Computed values

Calculations on the gas-phase reaction Ti(NMe2)4 + H2O → Ti(NMe2)3(OH) + HNMe2 with transition-state theory on r2SCAN-D4//PBE0-D3(BJ) (remark: not checked against measurements; the barrier from the reactants' complex may be much higher) yield a log10 of the rate per molecule in s⁻¹ at a co-reactant partial pressure of 100 Pa and 200 °C of 2.3, a log10 of the rate per molecule in s⁻¹ at a co-reactant partial pressure of 100 Pa and 300 °C of 2.3 and a log10 of the rate per molecule in s⁻¹ at a co-reactant partial pressure of 100 Pa and 400 °C of 2.3.
With transition-state theory on PBE0-D3(BJ), we obtain for the gas-phase reaction SiMe3(NC4H8) + NH3 → SiMe3(NH2) + pyrrolidine (NC4H8: pyrrolidino) (remark: not checked against measurements; the barrier from the reactants' complex may be much higher) a log10 of the rate per molecule in s⁻¹ at a co-reactant partial pressure of 100 Pa and 200 °C of -12.1, a log10 of the rate per molecule in s⁻¹ at a co-reactant partial pressure of 100 Pa and 300 °C of -9.6 and a log10 of the rate per molecule in s⁻¹ at a co-reactant partial pressure of 100 Pa and 400 °C of -7.9.
With transition-state theory on CCSD(T)//PBE0-D3(BJ), we obtain for the gas-phase reaction Y(NMe2)3 + NH3 → Y(NH2)(NMe2)2 + HNMe2 (remark: not checked against measurements; the saddle lies below the separated products; the reactants first form a complex; the barrier from the reactants' complex may be much higher) a log10 of the rate per molecule in s⁻¹ at a co-reactant partial pressure of 100 Pa and 400 °C of 6.7.
With transition-state theory on r2SCAN-D4//PBE0-D3(BJ), we obtain for the gas-phase reaction AsMe3 + HF → AsMe2F + CH4 (remark: not checked against measurements; the barrier from the reactants' complex may be much higher) a log10 of the rate per molecule in s⁻¹ at a co-reactant partial pressure of 100 Pa and 200 °C of -16.3, a log10 of the rate per molecule in s⁻¹ at a co-reactant partial pressure of 100 Pa and 300 °C of -12.8 and a log10 of the rate per molecule in s⁻¹ at a co-reactant partial pressure of 100 Pa and 400 °C of -10.4.
With transition-state theory on PBE0-D3(BJ)//ωB97M-V, we obtain for the gas-phase reaction Sc(iPr-amd)3 + H2O → Sc(OH)(iPr-amd)2 + HiPr-amd (iPr-amd: N,N'-diisopropylacetamidinato) (remark: not checked against measurements; the saddle lies below the separated products; the reactants first form a complex; the barrier from the reactants' complex may be much higher) a log10 of the rate per molecule in s⁻¹ at a co-reactant partial pressure of 100 Pa and 200 °C of 2.1, a log10 of the rate per molecule in s⁻¹ at a co-reactant partial pressure of 100 Pa and 300 °C of 1.9 and a log10 of the rate per molecule in s⁻¹ at a co-reactant partial pressure of 100 Pa and 400 °C of 1.9.
Calculations on the gas-phase reaction Si(OEt)4 + NH3 → Si(NH2)(OEt)3 + EtOH with transition-state theory on PBE0-D3(BJ) (remark: not checked against measurements; the barrier from the reactants' complex may be much higher) yield a log10 of the rate per molecule in s⁻¹ at a co-reactant partial pressure of 100 Pa and 200 °C of -10.3, a log10 of the rate per molecule in s⁻¹ at a co-reactant partial pressure of 100 Pa and 300 °C of -8.1 and a log10 of the rate per molecule in s⁻¹ at a co-reactant partial pressure of 100 Pa and 400 °C of -6.5.
Calculations on the gas-phase reaction SiMeCl3 + HF → SiFCl3 + CH4 with transition-state theory on CCSD(T)//PBE0-D3(BJ) (remark: not checked against measurements; the barrier from the reactants' complex may be much higher) yield a log10 of the rate per molecule in s⁻¹ at a co-reactant partial pressure of 100 Pa and 200 °C of -17.6, a log10 of the rate per molecule in s⁻¹ at a co-reactant partial pressure of 100 Pa and 300 °C of -14.1 and a log10 of the rate per molecule in s⁻¹ at a co-reactant partial pressure of 100 Pa and 400 °C of -11.6.
Calculations on the gas-phase reaction AlEt2Cl + NH3 → AlEtCl(NH2) + C2H6 with transition-state theory on ωB97M-V//PBE0-D3(BJ) (remark: not checked against measurements; the barrier from the reactants' complex may be much higher) yield a log10 of the rate per molecule in s⁻¹ at a co-reactant partial pressure of 100 Pa and 200 °C of 0.4, a log10 of the rate per molecule in s⁻¹ at a co-reactant partial pressure of 100 Pa and 300 °C of 0.7 and a log10 of the rate per molecule in s⁻¹ at a co-reactant partial pressure of 100 Pa and 400 °C of 1.0.